{"formula": "oxidative addition MoI4(g) + N2H4(g) → Mo(NH2)2I4(g)", "xc": "PW6B95-D3(BJ)//ωB97X-D3(BJ)", "remark": "the same calculation in ωB97M-V missed its lab check on activation energies; DFT didn't confirm the whole path; spin-contaminated", "transition-state enthalpy at 298 K (relative to the separated reactants, singlet path, step 1 of 2) [kJ/mol]": -9.5}
{"formula": "TiBr4 + In(CH3)3 → Ti(CH3)Br3 + In(CH3)2Br (gas-phase ligand exchange)", "xc": "PBE0-D3(BJ)//ωB97X-D3(BJ)", "remark": "not checked against measurements; part of the path wasn't followed, so the barrier may be higher", "transition-state enthalpy at 298 K (relative to the separated reactants, singlet path) [kJ/mol]": 2.0}
{"formula": "BBr3 + TiCl4 → BBr2Cl + TiBrCl3 (gas-phase ligand exchange)", "xc": "PBE0-D3(BJ)//ωB97X-D3(BJ)", "remark": "not checked against measurements", "transition-state enthalpy at 298 K (relative to the separated reactants, singlet path, step 2 of 2) [kJ/mol]": 18.5}
{"formula": "CrO2Cl2 + AlH(CH3)2 → CrH(O)2Cl + Al(CH3)2Cl (gas-phase ligand exchange)", "xc": "r2SCAN-D4//ωB97X-D3(BJ)", "remark": "not checked against measurements; one step's saddle wasn't found in DFT", "transition-state enthalpy at 298 K (relative to the separated reactants, singlet path, step 1 of 2) [kJ/mol]": -23.6}
{"formula": "the gas-phase ligand exchange TaBr5 + BCl3 → TaBr4Cl + BBrCl2", "xc": "PBE0-D3(BJ)//ωB97X-D3(BJ)", "remark": "not checked against measurements", "transition-state enthalpy at 298 K (relative to the separated reactants, singlet path, step 2 of 2) [kJ/mol]": 6.6}
{"formula": "gas-phase reaction Ru(EtCp)(dmpd) + Si(NH2)4 → Ru(EtCp)(NH2) + Si(NH2)3(CH(C(CH2)(CH3))2)", "case": "second reactant: a molecular model of an amino group; surface modeled: silicon nitride; dmpd: 2,4-dimethylpentadienyl", "xc": "PW6B95-D3(BJ)//ωB97X-D3(BJ)", "remark": "not checked against measurements; another of the model's groups binds in the highest saddle, which may lie too low", "transition-state enthalpy at 298 K (relative to the separated reactants, singlet path, step 2 of 2) [kJ/mol]": 203.2}
{"formula": "the gas-phase abstraction HfF4 + SiCl3 → HfF3 + SiCl3F", "xc": "PW6B95-D3(BJ)//ωB97X-D3(BJ)", "remark": "the same calculation in ωB97M-V missed its lab check on activation energies; the saddle lies below the separated products; part of the path wasn't followed, so the barrier may be higher; strong spin-orbit coupling is left out", "transition-state enthalpy at 298 K (relative to the separated reactants, doublet path) [kJ/mol]": 10.7}
{"formula": "ReF6 + AlCl3 → ReClF5 + AlCl2F (gas-phase ligand exchange)", "xc": "ωB97M-V//ωB97X-D3(BJ)", "remark": "not checked against measurements; strong spin-orbit coupling is left out", "transition-state enthalpy at 298 K (relative to the separated reactants, doublet path, step 2 of 2) [kJ/mol]": -16.4}
{"formula": "oxidative addition Rh(CH2CHCH2)(CO)(g) + H2S(g) → RhH(CH2CHCH2)(SH)(CO)(g)", "xc": "ωB97M-V//ωB97X-D3(BJ)", "remark": "this method missed its lab check on activation energies; part of the path wasn't followed, so the barrier may be higher", "transition-state enthalpy at 298 K (relative to the separated reactants, singlet path) [kJ/mol]": -80.1}
{"formula": "BBr3 + Al(CH3)2Cl → BBr2Cl + Al(CH3)2Br (gas-phase ligand exchange)", "xc": "r2SCAN-D4//ωB97X-D3(BJ)", "remark": "not checked against measurements", "transition-state enthalpy at 298 K (relative to the separated reactants, singlet path, step 1 of 2) [kJ/mol]": -19.3}
{"formula": "PtCl2(CO)2 + GeH4 → PtHCl(CO)2 + GeH3Cl (gas-phase ligand exchange)", "xc": "ωB97M-V//ωB97X-D3(BJ)", "remark": "not checked against measurements", "transition-state enthalpy at 298 K (relative to the separated reactants, singlet path, step 2 of 2) [kJ/mol]": 94.8}
{"formula": "HfCl4 + In(CH3)3 → Hf(CH3)Cl3 + In(CH3)2Cl (gas-phase ligand exchange)", "xc": "PW6B95-D3(BJ)//ωB97X-D3(BJ)", "remark": "not checked against measurements", "transition-state enthalpy at 298 K (relative to the separated reactants, singlet path, step 2 of 2) [kJ/mol]": -29.3}
{"formula": "gas-phase reaction MoH2Cp2 + Si(OCH3)(OSiH3)3 → MoH(OSi(OSiH3)3)Cp2 + CH4", "case": "second reactant: a molecular model of a methoxy group; surface modeled: silica", "xc": "PBE0-D3(BJ)//ωB97X-D3(BJ)", "remark": "not checked against measurements", "transition-state enthalpy at 298 K (relative to the separated reactants, singlet path, step 2 of 2) [kJ/mol]": 79.6}
{"formula": "InF3 + SiCl4 → InClF2 + SiCl3F (gas-phase ligand exchange)", "xc": "PBE0-D3(BJ)//ωB97X-D3(BJ)", "remark": "not checked against measurements; part of the path wasn't followed, so the barrier may be higher", "transition-state enthalpy at 298 K (relative to the separated reactants, singlet path) [kJ/mol]": -22.0}